Calculations on RuAl in Pm-3m, cubic ([100] tensile test under a steady hydrostatic tensile preload of 2 GPa, otherwise free to deform, stress and strain zeroed after preloading) with r2SCAN yield a bond length d of the most stretched Ru–Ru pair at a tensile strain of 20% of 3.588 Å.